Computed values

hexagonal MoN (molybdenum mononitride) (P6_3/mmc), substitutional manganese on the molybdenum site (Mn_Mo) (site 1 of 2), 1 in 16 by MACE-MPA-0 (machine-learned potential) => substitutional energy 0.1 eV
rhombohedral ordered Si0.5Sn0.5 (R-3m), substitutional aluminum on the silicon site (Al_Si), 1 in 14 by DFT-PBEsol => substitutional energy 0.4 eV
monoclinic VW2Ge3Si3 (Cm), substitutional aluminum on the silicon site (Al_Si) (next to 2 Ge, 3 Si, 2 V and 3 W), 1 in 9 by DFT-PBEsol => substitutional energy 0.3 eV
hydrophilite (calcium chloride), substitutional tellurium on the chlorine site (Te_Cl), 1 in 16 by PBE+D3(BJ) (remark: doubtful: it includes the strain energy of another functional's geometry) => substitutional energy 3.7 eV
rutile vanadium dioxide (P4_2/mnm), substitutional ruthenium on the vanadium site (Ru_V), 1 in 8 by DFT-PBEsol => substitutional energy 3.7 eV
rock-salt germanium carbide (Fm-3m), substitutional boron on the carbon site (B_C), 1 in 16 by SevenNet-l3i5 (machine-learned potential) => substitutional energy -0.7 eV
tetragonal ZrSiS (zirconium silicon sulfide) (P4/nmm), substitutional oxygen on the sulfur site (O_S), 1 in 8 by DFT-r2SCAN => substitutional energy -1.0 eV
wurtzite InN (P63mc), O substituting for N, 1 in 18 by DFT-r2SCAN => substitutional energy -2.5 eV
tetragonal HfO2 (hafnium dioxide) (P4_2/nmc), substitutional tantalum on the hafnium site (Ta_Hf), 1 in 8 by DFT-PBE (remark: doubtful) => substitutional energy 3.7 eV
trigonal Al2Cu (P-3m1), substitutional silicon on the aluminum site (Si_Al), 1 in 18 by MACE-MPA-0 (machine-learned potential) => substitutional energy 0.4 eV
B20 rhodium germanide (P2_13), substitutional antimony on the germanium site (Sb_Ge), 1 in 16 by PET-MAD-S 1.6 (machine-learned potential) => substitutional energy 0.6 eV
B20 CoSi (P213), Al substituting for Si, 1 in 16 by SevenNet-0 (machine-learned potential) => substitutional energy -0.2 eV
Co (Fm-3m), Al substituting for Co, 1 in 27 by PET-OMat-S (machine-learned potential) => substitutional energy -0.9 eV
hexagonal ScAl2N3 (P6_3mc), substitutional iron on the scandium site (Fe_Sc), 1 in 6 by MACE-MPA-0 (machine-learned potential) => substitutional energy 3.7 eV
monoclinic ordered TiGe0.75Si1.25 (C2), substitutional aluminum on the germanium site (Al_Ge) (site 2 of 3), 1 in 9 by PET-OMAD-S (machine-learned potential) => substitutional energy 0.2 eV
Mg2Zn5O7 (R3m), Ga substituting for Zn (site 5 of 5), 1 in 15 by WC (remark: doubtful: it includes the strain energy of another functional's geometry) => substitutional energy 0.1 eV
tetragonal Ru2Cu3Al5 (P4/mmm), substitutional zinc on the aluminum site (Zn_Al) (next to 6 Al and 8 Ru), 1 in 20 by vdW-DF2 (remark: doubtful: it includes the strain energy of another functional's geometry) => substitutional energy 1.3 eV
tetragonal zirconium oxysulfide (P4/nmm), substitutional arsenic on the sulfur site (As_S), 1 in 8 by DFT-PBE => substitutional energy 2.5 eV
rhombohedral Ti2CN (R-3m), substitutional phosphorus on the carbon site (P_C), 1 in 7 by DFT-PBEsol => substitutional energy 1.6 eV
rhombohedral caesium germanium bromide, substitutional aluminum on the germanium site (Al_Ge), 1 in 7 by DFT-PBEsol => substitutional energy -0.4 eV
tetragonal Pb2ZrTiO6 (PZT 50/50) (P4mm), substitutional bismuth on the lead site (Bi_Pb), 1 in 6 by DFT-PBE (remark: doubtful: it includes the strain energy of another functional's geometry) => substitutional energy 1.8 eV
Cr4GaAlC2 (P-6m2), Cd substituting for Al, 1 in 4 by SevenNet-l3i5 (machine-learned potential) => substitutional energy 1.1 eV
TaMoS2Se2 (P-6m2), Bi substituting for Ta, 1 in 4 by PBE+D3(BJ) => substitutional energy 4.7 eV
hexagonal SrCuSb (P6_3/mmc), substitutional tin on the antimony site (Sn_Sb), 1 in 8 by PET-MAD-S 1.6 (machine-learned potential) => substitutional energy 1.2 eV